First-principles data

TlYP<sub>2</sub>Se<sub>6</sub> (space group No. 4) / r²SCAN / lattice thermal conductivity in its best direction at 300 K by the Boltzmann equation in r2SCAN: 0.63 W/(m K)
GaAlSb2 (space group P-4m2), temperature: 300, grain: 20 / r²SCAN / lattice thermal conductivity in its best direction at 300 K by the Boltzmann equation in r2SCAN: 45.27 W/(m K) / mean lattice thermal conductivity with one isotope of each element at 300 K by the Boltzmann equation in r2SCAN: 44.64 W/(m K) / share of the heat-carrying phonons' scattering that is by four-phonon collisions at 300 K by the Boltzmann equation in r2SCAN: 18.5 % / free path beyond which half of the heat is carried at 300 K by the Boltzmann equation in r2SCAN: 1151.8 nm / lattice thermal conductivity along a at 300 K by the Boltzmann equation in r2SCAN: 45.27 W/(m K) / lattice thermal conductivity along b at 300 K by the Boltzmann equation in r2SCAN: 45.27 W/(m K)
In<sub>2</sub>AlAsSe<sub>3</sub> (space group No. 1), temperature: 300 / r2SCAN+rVV10 / lattice thermal conductivity in its best direction at 300 K by the Boltzmann equation in r2SCAN: 5.76 W/(m K) / mean lattice thermal conductivity with one isotope of each element at 300 K by the Boltzmann equation in r2SCAN: 5.44 W/(m K) / share of the heat-carrying phonons' scattering that is by four-phonon collisions at 300 K by the Boltzmann equation in r2SCAN: 7.6 % / free path beyond which half of the heat is carried at 300 K by the Boltzmann equation in r2SCAN: 92.3 nm / lattice thermal conductivity along a at 300 K by the Boltzmann equation in r2SCAN: 5.52 W/(m K) / lattice thermal conductivity along b at 300 K by the Boltzmann equation in r2SCAN: 5.65 W/(m K)
Zn<sub>2</sub>SiSe<sub>4</sub> (space group No. 121) / r²SCAN / lattice thermal conductivity in its best direction at 300 K by the Boltzmann equation in r2SCAN: 9.81 W/(m K)
La<sub>3</sub>BiO<sub>7</sub> (space group No. 63) / r²SCAN / lattice thermal conductivity in its best direction at 300 K by the Boltzmann equation in r2SCAN: 4.30 W/(m K)
Ca<sub>4</sub>Hf<sub>4</sub>O<sub>11</sub> (space group No. 6) / r²SCAN / lattice thermal conductivity in its best direction at 300 K by the Boltzmann equation in r2SCAN: 3.72 W/(m K)
ordered Hg<sub>0.5</sub>Zn<sub>0.5</sub>Se (space group No. 115) / r2SCAN+rVV10 / lattice thermal conductivity in its best direction at 300 K by the Boltzmann equation in r2SCAN: 1.75 W/(m K)
Ag<sub>2</sub>BeSnS<sub>4</sub> (space group No. 121) / r²SCAN / lattice thermal conductivity in its best direction at 300 K by the Boltzmann equation in r2SCAN: 1.30 W/(m K)